Computed values

Co(acac)2 adsorbed on Al/Co-terminated CoAl(110) precovered with 4.4 C2H5 per nm², 1.6 nm² cell, acac: acetylacetonate
functional: RPBE//rev-vdW-DF2
remark: the same calculation in rev-vdW-DF2 missed its lab check on clean surfaces; it binds differently on the clean surface
coverage-induced change in adsorption energy from the clean surface (positive if weaker): -0.04 eV

orthorhombic antipolar Hf0.5Zr0.5O2 (space group No. 61, Pbca) containing titanium on 37.5% of its cation sites, stress-free, one quasi-random Ti12Hf10Zr10O64 cell
functional: GGA-PBEsol
remark: not checked against measurements
calculated energy band gap (counting any defect levels): 2.50 eV

clean NiAl(110), F atom (bonded to Mo; F-Mo 1.87 Å) of intact adsorbed MoF6, coverage 1.08 per nm²
functional: PBEsol ΔSCF on r²SCAN+rVV10 geometries
remark: its lab check passed, but had no case like this; partly dissociated, with a bond stretched by over 18%
F 1s core-level binding energy (CLBE, Fermi-level reference, aligned to one measured peak): 683.37 eV

Si(100)-(2×1), with one OH and one H on each dimer, and every OH on the same side of the row, F atom (bonded to 2 Si of the surface) of reacted NF3 (split into N (on Si) and 3 × F (on Si)), coverage 0.85 per nm²
functional: PBEsol ΔSCF on r²SCAN+rVV10 geometries
remark: not checked against measurements; other products may be lower
chemical shift ΔEb of the fluorine 1s binding energy relative to fluorine bonded to nitrogen in NF3 vapour: -3.12 eV

a-SiO2 (4.1 OH/nm²), tetrakis(dimethylamido)hafnium adsorbed on a full inhibitor layer of CF3COOH (bound by CF3COOH + OH* → C2O2F3* + H2O; 3.4 per nm²), less one molecule per cell,, 1.45 nm² cell
functional: r²SCAN+rVV10
remark: one patch of a glass that a learned potential made; the slab has a lower form
shortest distance from the molecule's H to an inhibitor's F: 2.39 angstrom
z(Hf, precursor) − z(top heavy atom, undisturbed layer): 0.0 angstrom
net Bader charge of the adsorbed molecule: 0.05 e

C6* (chain) → 2 CCC* on Si-terminated NiSi2(111), chain-C6: a chain of bare carbon atoms
functional: optB88-vdW//rev-vdW-DF2
remark: not checked against measurements; the surface itself rearranges
reaction energy at infinite separation of the adsorbed species: 1.54 eV

single Cr adatom on a free-standing pristine GaS monolayer
functional: rev-vdW-DF2 on r²SCAN+rVV10 geometries
remark: not checked against measurements
ΔE‡ for passage through the sheet, relative to the landing site: 0.92 eV
barrier to cross the sheet from its most stable binding site: 1.13 eV

a-InGaZnO (In:Ga:Zn = 10:1:1), O atom (of a hydroxyl; neighbours In at 2.12 Å (which has 6 O), In at 2.20 Å (5 O); H at 0.968 Å; 0.97 Å from the defect) at an O vacancy holding two H (charge +2; as one H on metal and a hydroxyl; the missing O was bonded to 3 In; nearest metals In at 1.8 Å, In at 2.3 Å, In at 2.3 Å, In at 3.2 Å and In at 3.6 Å)
functional: r²SCAN
remark: such values missed their lab check; a learned potential made the glass
¹⁷O QCC (C_Q): -6.86 MHz
EFG tensor asymmetry: 0.65

Hf1 O4 Si1 (#141), B_Si-F_O associate, charge 0, Cs symmetry, local vibrational mode: the 3rd highest of 3, in a phonon gap
functional: HSE06 at r²SCAN's lattice
remark: its lab check passed, but had no case like this
harmonic vibrational frequency: 728 cm-1

hexagonal GaN, Fe_Ga-H_i associate, charge 0, spin 2, about Cs symmetry, nucleus: Ga with 4 N at 1.94 to 1.96 Å, 2.93 Å from the atom with the most spin, mean of 2 alike
functional: DD-PBE0 on HSE06 geometries
⁶⁹Ga quadrupolar coupling constant CQ: -3.23 MHz
N↑ − N↓ in the atom's Voronoi cell: 0.009 electrons

c-In2O3, Ti_In-O_i associate, charge 0, spin 1/2, on the In site with 6 O at a mean 2.19 Å, about C1 symmetry, nucleus: In with 6 O at 2.12 to 2.27 Å, 2.64 Å from the atom with the most spin
functional: DD-PBE0 on HSE06 geometries
remark: this charge is never the stable one; the isotropic part lacks core polarization
¹¹⁵In isotropic hyperfine constant: -64.2 MHz
¹¹⁵In anisotropic HF coupling A_aniso (A∥ = A_iso + 2A_aniso): 1.76 MHz

hydroxylated monoclinic ZrO2(-111), with 4.5 bridging OH per nm², C atom (in C7H11HfN; bonded to H, 2 C and Hf; one of 5 alike) of the adsorbed product of the step O-H* + O-Hf(C5H5)(NMe2)2* → (O)2Hf(C5H5)(NMe2)* + HNMe2 (earlier: HfCp(NMe2)3 binds at O-H and loses NMe2 as HNMe2), coverage 0.75 per nm²
functional: r²SCAN on r²SCAN+rVV10 geometries
remark: the product may have lower forms
initial-state Bader charge of C (no core hole): -0.20 e
q_Bader(C) with the core hole (hole charge included): -1.29 e
change in adsorbate Bader electron population from the ground state to the core-hole state (overestimates electron transfer): 0.18
full span of initial-state C 1s XPS shifts within the set of like atoms (highest − lowest): 0.09 eV

a-HfO2-coated a-Al2O3, Hf atom (bonded to 6 O at 2.00 to 2.44 Å and 1 Hf at 3.60 Å; 1.9 Å from the defect's centre; 3.7 Å into the amorphous HfO2 from the interface) at an O vacancy (charge 0; 4.1 Å into the amorphous HfO2 from the interface) in a stack
functional: HSE06
remark: one small model of the interface
IAO atomic charge of hafnium in the electronic ground state: 1.29 e

gaseous Mo(NMe2)4, name: tetrakis(dimethylamido)molybdenum
functional: ωB97M-V//ωB97X-D3(BJ)
remark: the ion is at best metastable
Mo 4d character of the excess-electron orbital in the relaxed anion: 65 %
N 2p character of the excess-electron orbital in the relaxed anion: 20 %
Mo 5s character of the excess-electron orbital in the relaxed anion: 6 %
root-mean-square (RMS) radius of the orbital occupied by the extra electron in the geometry-optimized anion: 1.9 angstrom

unsupported monoclinic θ-Al2O3(100) film (C2/m, 6 cation layers), indexed on a 11.8 × 2.9 × 5.6 Å cell, 2×1 cell, with 1 × (O added as a peroxide) on each face per 33 Å² cell
functional: r²SCAN+rVV10
remark: not checked against measurements
interlayer relaxation between cation layers 1 and 2 relative to the bulk (numbered from the surface, averaged over both faces): 0.3 %
interlayer relaxation between cation layers 2 and 3 relative to the bulk (numbered from the surface, averaged over both faces): -0.9 %
interlayer relaxation between cation layers 3 and 4 relative to the bulk (numbered from the surface, averaged over both faces): 0.0 %

AlH(CH3)2I + ScI2 → AlH(CH3)I + Sc(CH3)I2 reaction with all species adsorbed on Al/Sc-terminated Al3Sc(111)
functional: rev-vdW-DF2
remark: this method missed its lab check; close to its periodic image, so may depend on the cell's size; only an estimate, as no saddle converged
activation energy relative to the separately adsorbed reactants: 0.18 eV

decomposition of surface-bound (CH3)3CNH to surface-bound (CH3)3CN and hydrogen adatom on Mo(321)
functional: rev-vdW-DF2
remark: not checked against measurements
reaction energy at infinite separation of the adsorbed species: -0.57 eV

a-InGaZnO (In:Ga:Zn = 2:1:2), O atom (bonded to 2 In and 2 Zn; 3.92 Å from the defect) at interstitial H (charge +1; as a hydroxyl; nearest metals Zn at 2.4 Å, In at 2.5 Å, Ga at 2.5 Å, Ga at 2.5 Å and Zn at 2.6 Å)
functional: HSE06 on r²SCAN geometries
remark: such values missed their lab check; a learned potential made the glass
¹⁷O QCC (C_Q): -1.83 MHz

adsorbate-free W (110) facet, adsorbed atomic Cl, coverage 0.88 per nm²
functional: r²SCAN on r²SCAN+rVV10 geometries
post-adsorption work function φ: 4.76 eV

a-InGaZnO (In:Ga:Zn = 5:1:3), In atom (neighbours O at 2.10, 2.23, 2.24, 2.30 and 2.35 Å; H at 1.85 Å; nearest metal In at 3.12 Å; 1.85 Å from the defect) at an O vacancy holding one H (charge +1; as H on metal; the missing O was bonded to 3 In and 1 Zn; nearest metals In at 2.0 Å, In at 2.4 Å, In at 2.5 Å, Zn at 2.9 Å and In at 3.4 Å)
functional: r²SCAN
remark: not checked against measurements; a learned potential made the glass; the structure isn't a minimum in HSE06; without the cell's charged background, about 0.2 eV higher per unit of positive charge; with the core hole its sign may differ
initial-state In 1s binding energy relative to the average for indium in the defect-free film: 0.18 eV
initial-state In 1s core-level binding energy shift relative to the same atom in the defect-free structure: 0.27 eV

Hf2Si2O5N2 in non-crystalline form, reaction Si-O + H2O → Si-OH + H-O of one molecule with one Si-O bond, at one 1.62 Å bond picked for a low transition state and for a low product, with the attacked Si bonded to 3 O and 1 N, and the leaving O to 2 Si at an angle of 132° to the bond, with the molecule beside it, before it reacts
functional: r²SCAN+rVV10
remark: a learned potential made the glass; other bonds change too
d(Si–O) between the attacked and leaving atoms: 1.65 angstrom
Si–O distance (attacked atom to the molecule's O): 3.40 angstrom
distance between the O of the molecule and the transferred H: 0.99 angstrom
r(leaving O···transferred H): 1.79 angstrom

Al substituting for one Rh atom at a depth of 4.3 Å in Rh(111)
functional: RPBE on rescaled rev-vdW-DF2 geometries
remark: the same calculation in rev-vdW-DF2 missed its lab check on pure metals
ΔE_sub (Al from Al(s), Rh to Rh(s)): -1.69 eV

layered hexagonal GaN with Hf donors on 6.25% of the cation sublattice and compensating metal-site vacancies on 2.08% of it, flat layers imposed, stress-free, one quasi-random Ga44Hf3N48 cell
functional: GGA-PBEsol
remark: not checked against measurements
lattice parameter a: 3.327 angstrom
cell parameter c: 4.742 angstrom

monoclinic HfO2 (#14), interstitial iron (Fe_i) diffusion, path: the lowest for long-range travel, charge +3
functional: GGA-PBEsol
remark: a change of spin could lower the barrier; not checked against measurements
Em: 3.24 eV